First-principles data

TiMo2Ga2 (space group P4/mbm), (100) surface, 13.3 Å film by PBEsol -> E_vac − EF 4.39 eV
La2CoAlO6 (space group R-3), (11-20) slab, 10.7 Å thick film by HSE06 -> surface energy per unit area 1.41 J/m²
YCuBC (space group P4/nmm), Co on the Cu site, 1 in every 8 substituted by optB88-vdW -> electronic DOS in a window of about ±0.4 eV centered on the Fermi energy 0.312 states/eV per atom
CaMg2PAs (space group P3m1), neutral Mg-site vacancy (next to 1 As and 3 P), pure-element reservoirs, 30-atom supercell by BEEF-vdW (remark: doubtful: it includes the strain energy of another functional's geometry) -> ΔEf 3.18 eV
Cd2ZnSe3 (space group Imm2) by r2SCAN+D3(BJ)-ATM -> atomic volume 26.3 Å^3/atom
Cd2ZnTe3 (space group Cc), (010) surface, 6.7 Å film by HSE06 -> ionization potential 5.78 eV
Ni2Cu3Al3 (space group P-62m), Zn substituting for Al, 1 in 9 by PBEsol -> energy of substitution 0.73 eV
BaGaAlTe4 (space group P4/nbm), (100) slab, 8.4 Å thick film by HSE06 -> average nearest-neighbor distance 2.755 Å, height difference between the highest and lowest nuclei in the film 7.284 Å, minimum distance between any two atoms 2.618 Å
MgLaYAl (space group F-43m), (110) slab, 10.6 Å thick film by PBEsol -> electronic DOS in a window of about ±0.2 eV centered on the Fermi energy 0.869 states/eV per atom
Y5Pt2Ag (space group Fmmm), Ir substituting for Pt, 1 in 8 by HSE06 -> energy of substitution 0.60 eV
Ru3Pt5 (space group P4/mmm) by PBEsol -> electronic DOS in a window of about ±0.4 eV centered on the Fermi energy 1.276 states/eV per atom
MgLaNi2Si2 (space group P-3m1), (11-20) slab, 8.2 Å thick film by HSE06 -> electronic DOS in a window of about ±0.2 eV centered on the Fermi energy 0.544 states/eV per atom
YAl3C3 (space group P63/mmc), In substituting for Al (3-fold site), 1 in 18 by r²SCAN -> energy of substitution 2.62 eV
VPdTe4, Bi substituting for V in a sheet, 1 in 6 by HISS (remark: doubtful: this k-mesh is coarse for a metal) -> E_vac − EF 5.02 eV
HfTa6Mo2 (space group C2/m), (100) slab, 9.8 Å thick film by r²SCAN -> surface energy per unit area 3.20 J/m²
BaPt2CuGa4 (space group R-3m) by LDA -> electronic DOS in a window of about ±0.4 eV centered on the Fermi energy 0.432 states/eV per atom
Nb4Au (space group C2/m) by PET-MAD-S 1.6 (machine-learned potential) -> lowest q = 0 optical phonon frequency ν_opt (minus sign if imaginary) 61.04 1/cm
Mg2WO5 (space group Cmcm), F on the O site (3-fold site), 1 in every 30 substituted by DD-r2SCANH (remark: doubtful) -> computed largest gap near EF 2.656 eV
Fe3Ni (space group R-3m), (0001) slab, 5.7 Å thick film by PBEsol -> magnetic moment per atom 2.18 Bohr magnetons per atom
Ga2BAs3 (space group I-4m2), (100) surface, 7.5 Å film by HISS -> electron affinity (EA) 4.18 eV
VW3C4 (space group Fmm2) by r²SCAN -> electronic DOS in a window of about ±0.4 eV centered on the Fermi energy 0.441 states/eV per atom
Ba3Mg2 (space group P4/mmm), (101) surface, 16.8 Å film by r²SCAN -> electronic DOS in a window of about ±0.2 eV centered on the Fermi energy 1.150 states/eV per atom
Sc2HfIr9 (space group P4/mmm), Cu on the Ir site (site 1 of 4), 1 in every 18 substituted by vdW-DF2 (remark: doubtful: it includes the strain energy of another functional's geometry) -> energy of substitution 0.56 eV
MnPdPtO6 (space group P312) by rev-vdW-DF2 -> Hill-averaged shear modulus GH 46.02 GPa, VRH Young's modulus 113.8 GPa, maximum local spin moment 2.742 μ_B, energy relative to the composition-weighted average of MnPd2O6 and MnPt2O6 in their P-31m forms -4.580 meV per atom, Poisson's ratio (Voigt–Reuss–Hill average) 0.236
M'-GdTaO4, Ti on the Ta site, 1 in every 4 substituted by vdW-DF2 -> net μ_spin per cell 27 μ_B, maximum local spin moment 6.739 μ_B
SmCoSb2 (space group P4/nmm), (101) slab, 7.8 Å thick film by PBEsol -> electronic DOS in a window of about ±0.2 eV centered on the Fermi energy 2.663 states/eV per atom, spin polarization around the Fermi energy 85.95 %, maximum local spin moment 5.607 μ_B
K2NaAg3C6N6 (space group P-31m), B substituting for C, 1 in 12 by HSE06 -> energy of substitution 2.63 eV
1T-HfTe2 (space group P-3m1), Ni substituting for Hf, 1 in 9 by r²SCAN (remark: doubtful: it includes the strain energy of another functional's geometry) -> energy of substitution 3.43 eV
Al3B3As4Sb2 (space group P3m1), Te on the As site (site 2 of 4), 1 in every 12 substituted by r²SCAN (remark: doubtful) -> net μ_spin per cell 0.134 μ_B, maximum local spin moment 0.025 μ_B
NiIn2 (space group Fddd), (010) slab, 11.7 Å thick film by r2SCAN+rVV10 -> surface energy per unit area 1.03 J/m²
NiTaO4 (space group I41md), (110) surface, 9.3 Å film by PBEsol -> electron affinity (EA) 6.82 eV
Nb4Ru8LiIn3 (space group Pm-3m) by PBEsol -> atomic volume 15.3 Å^3/atom